MgInZr8Au2 [I4/mmm, #139] | PBEsol | incompressibility 99 GPa
MgRuGa [I4mm, #107] | PBEsol | incompressibility 95 GPa
ordered K0.8Li0.2I [R-3m, #166] | PBEsol | incompressibility 14 GPa
Cs4PdPtH4 [Cmmm] | PBEsol | incompressibility 15 GPa
Ti3Pt3SnSi2 [Imm2] | PBEsol | incompressibility 168 GPa
NbIrCuAl [F-43m, #216] | HISS | incompressibility 226 GPa
TiMoCAs [P-6m2, #187] | PBEsol | incompressibility 217 GPa
LuAP [P21/m, #11] | r2SCAN | incompressibility 158 GPa
ZnSn5 [Cmmm, #65] | PBEsol | incompressibility 55 GPa
HfTiN2S [I4mm, #107] | AM05 | incompressibility 136 GPa
PtAu3Al8 [Pm-3m] | PET-MAD-S 1.6 (machine-learned potential) | incompressibility 105 GPa
AlInGaBSb4 [Pm, #6] | PET-MAD-S 1.6 (machine-learned potential) | incompressibility 55 GPa
Pd2AgGa [I4/mmm, #139] | PBEsol | incompressibility 167 GPa
MgHg2Cd2S5 [Imm2, #44] | PET-OMAD-S (machine-learned potential) | incompressibility 58 GPa
TaSiC2 [Pmn21, #31] | PBEsol | incompressibility 211 GPa
Mg3Y6AlIn2 [Immm] | PBEsol | incompressibility 57 GPa
Ga3Al4P6As [R3m, #160] | PBEsol | incompressibility 84 GPa
TiCu2 [P6/mmm] | PBEsol | incompressibility 154 GPa
VAu [Pmma, #51] | r2SCAN | incompressibility 193 GPa
MgAu2F8 [C2/m] | HSE06+D3(BJ) (remark: doubtful: the cell is unstable against strain in DFT) | incompressibility 31 GPa
HfZrSn2Se8 [P-1, #2] | rVV10 | incompressibility 35 GPa
Rb2Ag2ThO4 [C2/m, #12] | HSE12 | incompressibility 49 GPa
CuHg2InTe4 [Cm, #8] | PBEsol | incompressibility 44 GPa
ordered Mg0.5Cd0.5As2 [F222, #22] | r2SCAN | incompressibility 44 GPa
W2MoNi [P4/mmm, #123] | HSE06 | incompressibility 287 GPa
La2AsTe [R-3m] | HSE06 | incompressibility 64 GPa
ScIn2AlN4 [Cmmm, #65] | PBEsol | incompressibility 202 GPa
BaCaW2O8 [I-4] | PBEsol | incompressibility 69 GPa
Ni2SnSb [R-3m, #166] | PBEsol | incompressibility 109 GPa
InGa2P2As [I-4m2] | PET-MAD-S 1.6 (machine-learned potential) | incompressibility 67 GPa
Zr4Ga3Si5 [Cm, #8] | PBEsol | incompressibility 127 GPa
HfTi2InB [P4/mmm] | BEEF-vdW | incompressibility 124 GPa